DFT results

* the reaction SiHCl3* → SiHCl2* + Cl* on Si-terminated Mo3Si(110) precovered with 8.9 Cl per nm², 1.35 nm² cell: harmonic transition-state theory on rev-vdW-DF2 (remark: this method missed its lab check on clean surfaces' barriers; the layer rearranges into a higher form than its reference, and a lower one may exist; the saddle has no imaginary mode on a rigid slab; the surface itself rearranges; DFT didn't follow the whole path; the saddle is mainly another motion than the bond's breaking) log10 of the backward rate constant in s⁻¹ (300 °C, per site at unit coverages) 2.3
* the reaction Mo(NH3)(CO)4* → Mo(CO)4* + NH3* on Mo/N-terminated β-Mo2N(001): harmonic transition-state theory on optB88-vdW//rev-vdW-DF2 (remark: the same calculation in rev-vdW-DF2 missed its lab check on barriers; a bond is so stretched that an adsorbate may be little more than its pieces; a ligand is bound by another atom than usual; the program warned about an electronic state; only an estimate, as no saddle converged) log10 of the backward rate constant in s⁻¹ (300 °C, per site at unit coverages) 9.0
* H<sub>2</sub>* → 2 H* on the (110) facet of IrAl, Al/Ir-terminated and precovered with 8.8 Cl per nm², 1.02 nm² cell: harmonic transition-state theory on RPBE//rev-vdW-DF2 (remark: the surface itself rearranges; the barrier may be too low, as DFT didn't follow the whole path) log10 of the backward rate constant in s⁻¹ (300 °C, per site at unit coverages) -4.9
* the reaction ZrCp2Cl2* + AlI3* → ZrCp2Cl* + AlClI3* on Al-terminated D023-ZrAl3(110): harmonic transition-state theory on r2SCAN+rVV10//rev-vdW-DF2 (remark: the same calculation in rev-vdW-DF2 missed its lab check on barriers; only an estimate, as no saddle converged; further bonds break past the saddle) log10 of the backward rate constant in s⁻¹ (300 °C, per site at unit coverages) 13.1
* conversion of surface-bound cyclo[CH(O)CHCH<sub>2</sub>CH<sub>2</sub>CHCH] to cyclo[CH(O)CHCHCH<sub>2</sub>CHCH] by O adatoms, with OH* as co-product, on Rh(100): harmonic transition-state theory on r2SCAN+rVV10//rev-vdW-DF2 (remark: the same calculation in rev-vdW-DF2 missed its lab check on barriers; a lower minimum than the products' lies just after the saddle) log10 of the backward rate constant in s⁻¹ (300 °C, per site at unit coverages) -3.5
* elementary step H<sub>2</sub>* → 2 H* on the Si-terminated (112) surface of tetragonal WSi<sub>2</sub> bearing 12.1 preadsorbed O per nm², 1.24 nm² cell: harmonic transition-state theory on rev-vdW-DF2 (remark: this method missed its lab check on clean surfaces' barriers; the surface itself rearranges; the layer rearranges into a higher form than its reference, and a lower one may exist; the barrier may be too high, as the path starts above the reactants' lowest state; may include a further rebuilding of the surface; the products may have a lower form, or attract) log10 of the backward rate constant in s⁻¹ (300 °C, per site at unit coverages) 4.5
* reaction SiH<sub>3</sub>Cl* → SiH<sub>2</sub>Cl* + H* on Ru/Si-terminated CsCl-type RuSi(110) with 3.1 PF<sub>3</sub> per nm² preadsorbed, 0.97 nm² cell: harmonic transition-state theory on rev-vdW-DF2 (remark: this method missed its lab check on clean surfaces' barriers) log10 of the backward rate constant in s⁻¹ (300 °C, per site at unit coverages) 9.5, log10 of the reaction probability per collision from the gas (300 °C, if the layer doesn't block it) 0.0
* the reaction RuCp2* → Ru(cyclo[CCHCHCHCH])(Cp)* + H* on Ru(0001): harmonic transition-state theory on rev-vdW-DF2 (remark: this method missed its lab check on barriers; an adsorbate's ring lies on the surface, and has nearly left its metal) log10 of the backward rate constant in s⁻¹ (300 °C, per site at unit coverages) -10.7
* AlH(CH<sub>3</sub>)<sub>2</sub>* dissociation to AlH(CH<sub>3</sub>)* and CH<sub>3</sub>* on the Al-terminated Al<sub>3</sub>Ti(110) surface at a precoverage of 10.0 Cl nm⁻², 1.4 nm² cell: harmonic transition-state theory on r2SCAN+rVV10//rev-vdW-DF2 (remark: the same calculation in rev-vdW-DF2 missed its lab check on clean surfaces' barriers; the surface itself rearranges; the layer rearranges into a lower form than its reference; an adsorbed state may be short-lived; the layer has a lower arrangement that the search missed; may include a further rebuilding of the surface; only an estimate, as no saddle converged) log10 of the backward rate constant in s⁻¹ (300 °C, per site at unit coverages) 11.6
* reaction Ni(cyclo[CCHCHCHCH])(NO)* → Ni(NO)* + cyclo[CCHCHCHCH]* on Ni/Si-terminated NiSi(010) (axes b < a < c): harmonic transition-state theory on rev-vdW-DF2 (remark: this method missed its lab check on barriers) log10 of the backward rate constant in s⁻¹ (300 °C, per site at unit coverages) 11.3
* the reaction SiH3CH3* → CH3* + SiH3* on Si-terminated IrSi(011) (axes b < a < c) precovered with 8.9 CH3 per nm², 1.57 nm² cell: harmonic transition-state theory on r2SCAN+rVV10//rev-vdW-DF2 (remark: the same calculation in rev-vdW-DF2 missed its lab check on clean surfaces' barriers; the layer has a lower arrangement that the search missed; the barrier may be too high, as the path starts above the reactants' lowest state; counts from the reactant's rearranged layer; the top may be too high, as its layer is in a higher form than the reactant's; the barrier may be too low, as DFT didn't follow the whole path) log10 of the backward rate constant in s⁻¹ (300 °C, per site at unit coverages) -9.7, log10 of the reaction probability per collision from the gas (300 °C, if the layer doesn't block it) -25.5
* dissociation step *SiH(CH<sub>3</sub>)<sub>3</sub> → *SiH(CH<sub>3</sub>)<sub>2</sub> + *CH<sub>3</sub> on the (111) facet of Pt: harmonic transition-state theory on RPBE//rev-vdW-DF2 (remark: it probably has a faster way to split) log10 of the backward rate constant in s⁻¹ (300 °C, per site at unit coverages) -5.0, log10 of the reaction probability per collision from the gas (300 °C) -17.8
* Si<sub>2</sub>H<sub>6</sub>* → SiH<sub>3</sub>SiH<sub>2</sub>* + H* over Si-terminated NbSi<sub>2</sub>(10-12) in the presence of 7.8 CH<sub>3</sub> per nm², 1.53 nm² cell: harmonic transition-state theory on RPBE//rev-vdW-DF2 (remark: the surface itself rearranges; the layer rearranges into a higher form than its reference, and a lower one may exist; may include a further rebuilding of the surface; only an estimate, as no saddle converged) log10 of the backward rate constant in s⁻¹ (300 °C, per site at unit coverages) 5.0
* the reaction BBr3* → BBr2* + Br* on W(110): harmonic transition-state theory on RPBE//rev-vdW-DF2 (remark: the saddle is mainly another motion than the bond's breaking) log10 of the backward rate constant in s⁻¹ (300 °C, per site at unit coverages) -11.6
* the reaction H2O* + O* → 2 OH* on Si/Ti-terminated Ti5Si3(0001): harmonic transition-state theory on rev-vdW-DF2 (remark: this method missed its lab check on barriers; the program warned about an electronic state; the barrier may be too low, as DFT didn't follow the whole path) log10 of the backward rate constant in s⁻¹ (300 °C, per site at unit coverages) 2.9
* the reaction Ir(CH2CHCHCH2)(Cp)* → Ir(cyclo[CCHCHCHCH])(CH2CHCHCH2)* + H* on Ir(211): harmonic transition-state theory on r2SCAN+rVV10//rev-vdW-DF2 (remark: the same calculation in rev-vdW-DF2 missed its lab check on barriers; an adsorbate's ring lies on the surface, and has nearly left its metal) log10 of the backward rate constant in s⁻¹ (300 °C, per site at unit coverages) -7.3
* Si<sub>3</sub>H<sub>8</sub>(ads) → SiH<sub>3</sub>SiHSiH<sub>3</sub>(ads) + H(ads) on Si-terminated PtSi(011), axes b < a < c, at an F precoverage of 5.1 nm⁻², 1.58 nm² cell: harmonic transition-state theory on optB88-vdW//rev-vdW-DF2 (remark: the same calculation in rev-vdW-DF2 missed its lab check on clean surfaces' barriers) log10 of the backward rate constant in s⁻¹ (300 °C, per site at unit coverages) 10.4
* H<sub>2</sub>O* + I* → HI* + OH* on Al-terminated Ni<sub>2</sub>Al<sub>3</sub>(10-11): harmonic transition-state theory on rev-vdW-DF2 (remark: this method missed its lab check on barriers) log10 of the backward rate constant in s⁻¹ (300 °C, per site at unit coverages) 11.7
* surface reaction HCN(a) → CH(a) + N(a) on the Si termination of TaSi<sub>2</sub>(10-12) in the presence of 7.9 preadsorbed Si atoms per nm², 1.53 nm² cell: harmonic transition-state theory on r2SCAN+rVV10//rev-vdW-DF2 (remark: the same calculation in rev-vdW-DF2 missed its lab check on clean surfaces' barriers; the surface itself rearranges) log10 of the backward rate constant in s⁻¹ (300 °C, per site at unit coverages) -5.1
* NH<sub>3</sub>(ads) → NH<sub>2</sub>(ads) + H(ads) on Mo(321) at a (CH<sub>3</sub>)<sub>3</sub>CN precoverage of 3.0 nm⁻², 1.67 nm² cell: harmonic transition-state theory on r2SCAN+rVV10//rev-vdW-DF2 (remark: the same calculation in rev-vdW-DF2 missed its lab check on clean surfaces' barriers; the layer has a lower arrangement that the search missed; counts from the reactant's rearranged layer; the top may be too high, as its layer is in a higher form than the reactant's; the search may have missed a lower arrangement of the layer) log10 of the backward rate constant in s⁻¹ (300 °C, per site at unit coverages) -6.1
* reaction Rh(acac)3* → Rh(CH3C(O)CC(CH3)O)(acac)2* + H* on Al/Rh-terminated RhAl(110), acac: acetylacetonate: harmonic transition-state theory on RPBE//rev-vdW-DF2 (remark: the surface itself rearranges; close to its periodic image, so may depend on the cell's size; the barrier may be far too high, as the path may not begin at the reactant's lowest pose) log10 of the backward rate constant in s⁻¹ (300 °C, per site at unit coverages) -8.6
* the reaction CH3C(CH2)CH2* → CH3C(CH)CH2* + H* on Al/Cu-terminated θ-CuAl2(101): harmonic transition-state theory on optB88-vdW//rev-vdW-DF2 (remark: the same calculation in rev-vdW-DF2 missed its lab check on barriers) log10 of the backward rate constant in s⁻¹ (300 °C, per site at unit coverages) 4.0
* reaction TaH(NH2)Cp2* → Ta(NH2)Cp2* + H* on N-terminated ε-TaN(10-11): harmonic transition-state theory on r2SCAN+rVV10//rev-vdW-DF2 (remark: the same calculation in rev-vdW-DF2 missed its lab check on barriers) log10 of the backward rate constant in s⁻¹ (300 °C, per site at unit coverages) 1.7
* RuH<sub>2</sub>(PF<sub>3</sub>)<sub>2</sub>* → RuH<sub>2</sub>(PF<sub>3</sub>)* + PF<sub>3</sub>* on Al/Ru-terminated RuAl(110): harmonic transition-state theory on r2SCAN+rVV10//rev-vdW-DF2 (remark: the same calculation in rev-vdW-DF2 missed its lab check on barriers; a ligand is bound by another atom than usual; the slab's lower magnetic state isn't used) log10 of the backward rate constant in s⁻¹ (300 °C, per site at unit coverages) 7.4
* reaction Co(EtCp)2* → Co(EtCp)* + (EtCp)* on Co(0001): harmonic transition-state theory on RPBE//rev-vdW-DF2 (remark: the path may rise further; only an estimate, as no saddle converged) log10 of the backward rate constant in s⁻¹ (300 °C, per site at unit coverages) -12.4, log10 of the reaction probability per collision from the gas (300 °C) -25.9
* reaction MoCp2* → Mo(Cp)* + (Cp)* on Si-terminated hexagonal MoSi2(10-11): harmonic transition-state theory on optB88-vdW//rev-vdW-DF2 (remark: the same calculation in rev-vdW-DF2 missed its lab check on barriers) log10 of the backward rate constant in s⁻¹ (300 °C, per site at unit coverages) 2.0
* the reaction HfCp2Cl2* + H* → HfCpCl2* + CpH* on Hf/N-terminated HfN(100): harmonic transition-state theory on optB88-vdW//rev-vdW-DF2 (remark: the same calculation in rev-vdW-DF2 missed its lab check on barriers; only an estimate, as no saddle converged) log10 of the backward rate constant in s⁻¹ (300 °C, per site at unit coverages) -3.1
* CH<sub>2</sub>CO* dissociating into CH<sub>2</sub>* and CO* on Si-terminated RhSi (MnP type) (011) (indexed with b < a < c) precovered with 15.2 Si per square nanometre, 1.58 nm² cell: harmonic transition-state theory on RPBE//rev-vdW-DF2 (remark: an adsorbed state may be short-lived; the surface itself rearranges) log10 of the backward rate constant in s⁻¹ (300 °C, per site at unit coverages) 3.7
* AlH(CH<sub>3</sub>)<sub>2</sub>* → Al(CH<sub>3</sub>)<sub>2</sub>* + H* reaction on dmap-precovered (2.4 dmap/nm²) NiAl(110) with Al/Ni termination, 1.64 nm² cell, dmap: 1-dimethylamino-2-propoxide: harmonic transition-state theory on RPBE//rev-vdW-DF2 (remark: the layer rearranges into a higher form than its reference, and a lower one may exist; the layer rearranges into a lower form than its reference; the layer has a lower arrangement that the search missed; only an estimate, as no saddle converged) log10 of the backward rate constant in s⁻¹ (300 °C, per site at unit coverages) 5.0
* reaction Cu(cyclo[CH2CH2CHCHCH2CHCHCH])(hfac)* → Cu(hfac)* + cyclo[CH2CH2CHCHCH2CHCHCH]* on Al/Cu-terminated η2-CuAl(001) (axes b < c < a), hfac: hexafluoroacetylacetonate: harmonic transition-state theory on rev-vdW-DF2 (remark: this method missed its lab check on barriers; no saddle, and the path may rise further) log10 of the backward rate constant in s⁻¹ (300 °C, per site at unit coverages) 9.9